Calculated properties

rev-vdW-DF2 on r2SCAN+rVV10 geometries predicts that the reaction Ta-O + HF → Ta-F + H-O of one molecule with one Ta-O bond in Ta2O5 (amorphous) (for cleavage of one 2.06 Å bond selected for a low transition-state energy, where the attacked Ta has 5 O neighbors and the departing O has 2 Ta neighbors, with an Ta–O–Ta angle of 139°) (remark: the same calculation in r2SCAN+rVV10 missed its lab check on reaction energies; a learned potential made the glass; other bonds change too; the search is unsure in glasses with a metal; the attacked bond doesn't fully break) has a net reaction energy E_rxn (reference: molecule in vacuum and empty glass matrix, negative values favorable) of -0.73 eV.
ωB97M(2)//PBE0-D3(BJ) gives the gas-phase reaction [SrEt2]2 → 2 SrEt2 (remark: not checked against measurements) a dissociation enthalpy at 298 K of 243.7 kJ/mol.
vdW-DF2 gives SiH2(NMe2)2 adsorbed on bare Ru(0001) (non-dissociative adsorption, θ = 0.99 nm⁻²) (remark: the same calculation in r2SCAN+rVV10 missed its lab check; at best metastable, as a reacted form is lower in r2SCAN+rVV10) an adsorption energy (negative if bound) of -0.71 eV.
r2SCAN with HSE06 band edges predicts that a Se_{O} center in ZnO (remark: a further charge may be stable) has an upper limit of the stable charge-state range of 2 e and a minimum stable charge q_min of 0.00 e.
scalar-relativistic MP2 predicts that an isolated pair of neutral Ru and Cs atoms (lowest electronic state found, relative to the separate atoms) (remark: not checked against measurements) has an interatomic potential at 2.4 Å of -1.149 eV.
r²SCAN gives an In atom (neighbours O at 2.12, 2.13, 2.17 and 2.26 Å; nearest metal In at 3.16 Å; 2.06 Å from the defect) with the most spin in its sphere at an O vacancy (charge +1; the missing O was bonded to 2 In and 1 Zn; nearest metals In at 2.1 Å, In at 2.3 Å, Zn at 2.3 Å, In at 3.0 Å and In at 3.2 Å) in amorphous InGaZnO_x (In/Ga/Zn molar ratio 2/1/3) (remark: not checked against measurements; a learned potential made the glass; this method's Ga and In couplings were 30 to 70% too small in two measured radicals; the isotropic part lacks core polarization; this form is never the stable one in HSE06) an a_iso(¹¹⁵In) of 3321 MHz, a weakest principal hyperfine coupling to the indium-115 nucleus of 3243 MHz, a ¹¹⁵In HFCC (intermediate-magnitude principal component) of 3244 MHz and a largest-magnitude principal value of the ¹¹⁵In hyperfine tensor of 3475 MHz.
DD-RSH-CAM predicts that a Cu_{i} center in ferroelectric LiNbO3 (space group R3c, rhombohedral) (remark: a lower state may be missing; less sure for a partly filled d or f shell; an unsure finite-size correction; the carriers may be the host's own; a charge may not be stable; the guest may have taken a host atom's site; this method missed its lab check) has a (+4/+5) thermodynamic transition level above the valence band edge of 0.33 eV and a (+4/+5) thermodynamic transition level below the conduction band edge of 5.97 eV.
PBEsol ΔSCF on r2SCAN+rVV10 geometries predicts that an O atom (bonded to 2 H, and to Al of the surface) of intact adsorbed H2O on pristine NiAl(110) (adsorption density 1.08 nm⁻²) (remark: not checked against measurements) has an EB(O 1s) + Φ(adsorbate-free surface) − EB(O 1s of O bonded to 2 H in gas-phase H2O) of -1.00 eV.